First-principles data

formula & space group & case & functional & remark & substitution energy E_sub [eV] \\
\hline
LiPt6Pd & No. 123 & Ga_Li, 1 of 4 replaced & GGA-PBE & - & -0.02 \\
ScAlCl6 & No. 148 & Hg_Al, 1 of 4 replaced & r²SCAN & doubtful: it includes the strain energy of another functional's geometry & 5.60 \\
Mo4SSe3Te4 & No. 156 & Sb_Te (site 4 of 4), 1 of 12 replaced & rVV10 & - & 0.97 \\
KCu4S3 & No. 123 & P_S (8-fold site), 1 of 12 replaced & GGA-PBEsol & - & -0.04 \\
ZrTiSi2 & Pmc21 & In substituting for Si (next to 2 Si, 3 Ti and 4 Zr), 1 in 16 & LDA & doubtful: it includes the strain energy of another functional's geometry & 2.15 \\
Zn3Al2SnO8 & No. 8 & Si_Al (site 2 of 2), 1 of 4 replaced & SevenNet-l3i5 (machine-learned potential) & - & 1.99 \\
Co3Pd & No. 25 & In_Pd, 1 of 8 replaced & r²SCAN & doubtful: it includes the strain energy of another functional's geometry & 0.70 \\
CdZnSeS & No. 24 & As_S, 1 of 8 replaced & PBE+D3(BJ) & doubtful: it includes the strain energy of another functional's geometry & 2.34 \\
GeSiO4 & No. 65 & In_Si, 1 of 4 replaced & r2SCAN+rVV10 & doubtful: it includes the strain energy of another functional's geometry & 6.40 \\
TaMoSe4 & No. 187 & Fe_Ta, 1 of 4 replaced & MACE-MPA-0 (machine-learned potential) & doubtful: it includes the strain energy of another functional's geometry & 1.94 \\
LiPt2Sn & No. 194 & Ni_Li, 1 of 8 replaced & GGA-PBE & - & 1.45 \\
SnSSe & No. 156 & Cl_S (site 1 of 2), 1 of 8 replaced & PET-OMat-S+D3(BJ) (machine-learned potential) & - & -0.55 \\
perovskite barium metastannate & - & Rb_Ba, 1 of 7 replaced & SevenNet-0 (machine-learned potential) & - & 4.13 \\
rutile magnesium difluoride & - & Sb_Mg, +1.5% biaxial strain in the (001) plane, 1/8 doping & PET-OMat-S (machine-learned potential) & - & 7.06 \\
hexagonal lanthanum(III) oxide & No. 164 & Cl_O (4-fold site), 1 of 18 replaced & SevenNet-0+D3(BJ) (machine-learned potential) & - & 3.18 \\
MgCuO2 & P21/m & Ga substituting for Cu (site 2 of 2), 1 in 8 & MS2 & doubtful: it includes the strain energy of another functional's geometry & -2.67 \\
BaPtP & No. 198 & Sr_Ba, 1 of 8 replaced & LDA & doubtful: it includes the strain energy of another functional's geometry & 0.07 \\
Ga3AlN4 & No. 156 & Ge_Al, 1 of 4 replaced & rSCAN & doubtful: it includes the strain energy of another functional's geometry & 4.85 \\
NaLaZr2O6 & No. 44 & N_O (site 2 of 3), 1 of 18 replaced & AM05 & doubtful: it includes the strain energy of another functional's geometry & 5.17 \\
reidite (zirconium(IV) silicate) & - & vanadium atom occupying a Zr lattice site, 1 of 4 replaced & GGA-PBEsol & doubtful & 5.27 \\
Y2TaNbO8 & No. 5 & P_O (site 1 of 4), 1 of 16 replaced & SevenNet-0 (machine-learned potential) & - & 6.50 \\
Ge3Si & P-6m2 & As substituting for Ge (site 1 of 3), 1 in 24 & PET-OMAD-S (machine-learned potential) & - & 0.37 \\
Ba3Al3SiGe2 & R32 & Zn substituting for Si, 1 in 4 & GGA-PBE & - & 0.41 \\
Sn2GeSeTe2 & No. 156 & As_Te (6-fold site), 1 of 8 replaced & r²SCAN & - & 0.50 \\
HfSnS3Se & No. 156 & Cl_S (site 2 of 3), 1 of 12 replaced & PBE+D3(BJ) & - & -0.06 \\
KLiTe & P4/nmm & I substituting for Te, under -1% of biaxial strain in the (001) plane, 1 in 8 & GGA-PBE & - & 1.28 \\
Na3Ag2Cl5 & No. 12 & Br_Cl (site 1 of 3), 1 of 15 replaced & SevenNet-l3i5 (machine-learned potential) & - & 0.44 \\
Ga5AlAs6 & P3m1 & Hg substituting for Ga (site 5 of 5), 1 in 15 & PBE+D3(BJ) & - & 1.50 \\
WMoS2Te2 & No. 187 & Nb_Mo, 1 of 4 replaced & PBE+D3(BJ) & - & -1.37 \\
SnSiC2 & No. 160 & Al_Si, 1 of 7 replaced & vdW-DF-C09 & doubtful: it includes the strain energy of another functional's geometry & 0.63 \\
Sn3S2Se4 & No. 156 & Nb_Sn (site 2 of 3), 1 of 12 replaced & r²SCAN & doubtful: it includes the strain energy of another functional's geometry & -1.49 \\
In2Ga2AlSb5 & R3m & Ge substituting for Al, 1 in 4 & PET-OMat-S (machine-learned potential) & - & 0.73 \\